Formula & Symmetry & System & Functional & Remark & Result & measured \\
\hline
Ba3SnTi2O9 & P4/mmm & - & PET-OMat-S (machine-learned potential) & - & V/N 13.7 Å3/atom & - \\
HFeSe2 & Pnnm & +0.8% biaxial strain in the (001) plane & DFT-PBEsol & - & longest center-to-vertex distance in the Se coordination polyhedron 1.709 angstrom; relative change in the (001) interplanar spacing -0.529 % & - \\
ordered Mg$_{0.5}$Cd$_{0.5}$Te & P-4m2 & -2.4% uniaxial deformation along [001] & PBE0@PBE & - & calculated minimum direct band gap 2.899 eV & - \\
BaTiO$_{2}$S & P4/mmm & - & PBE+U & - & C$_{13}$ 38.81 GPa; C$_{33}$ 179.6 GPa; C$_{44}$ 52.41 GPa; Voigt-Reuss-Hill Poisson ratio ν$_{VRH}$ 0.246; longitudinal wave velocity of the polycrystalline aggregate 6.398 km s⁻¹; shear sound speed (polycrystalline) 3.711 km s⁻¹ & - \\
Li$_{8}$GeO$_{6}$ & P6$_{3}$cm & - & DFT-PBE & - & calculated E$_{g}$ 3.99 eV & - \\
CdCrMnO$_{4}$ & C2/c & under +5.4% shear between [100] and [010] & AM05 & - & calculated E$_{g}$ 0.37 eV & - \\
ordered MgS$_{0.5}$Se$_{0.5}$ & P-4m2 & +1.6% uniaxial deformation along [001] & DFT (LDA) & - & V/N 24.2 Å3/atom & - \\
Ga4AsSb3 & R3m & - & PET-OMat-S (machine-learned potential) & - & V/N 28.5 Å3/atom & - \\
Ca2ZrPbO6 & P4/mmm & - & HSE06@PBE & - & calculated minimum direct band gap 3.630 eV & - \\
BiAlPAs & Pmm2 & pressure: 2 GPa & DFT-PBE & doubtful & density of states within about 0.2 eV of the Fermi energy 0.184 states/eV per atom & - \\
ZrOTe & I-4m2 & - & DFT-PBEsol & - & V/N 21.5 Å3/atom & - \\
Co$_{5}$O$_{8}$ & F-43m & - & DFT (LDA) & - & maximum site-projected spin moment 2.505 μB & - \\
AuGaAl$_{2}$Sb$_{4}$ & Cm & - & DFT-r2SCAN & - & Au-site bond length averaged over the 4 nearest neighbours 2.676 angstrom & - \\
ordered Mg$_{0.5}$Cd$_{0.5}$Co$_{2}$O$_{3}$ & P3m1 & - & PW91 & - & maximum site-projected spin moment 2.606 μB & - \\
zinc-blende CdSe & F-43m & - & GW (G₀W₀@PBE) & - & calculated E$_{g}$ 1.30 eV & band gap = 1.7 eV (zincblende, 300 K) \\
tetragonal bismuth oxide bromide & P4/nmm & +1.5% uniaxial deformation along [100] & r2SCAN+D3(BJ) & - & c lattice constant 8.107 angstrom; mass density 8.042 g/cm³; ⟨d$_{NN}$⟩ 2.607 angstrom; shortest O–neighbor distance in the first coordination shell 2.319 angstrom; longest center-to-vertex distance in the O coordination polyhedron 2.341 angstrom; mean strain normal to the load axis -0.647 % & unstrained BiOBr (tetragonal, P4/nmm): a = 3.915, c = 8.076 Å, density = 8.082 g/cm³ (288 K) \\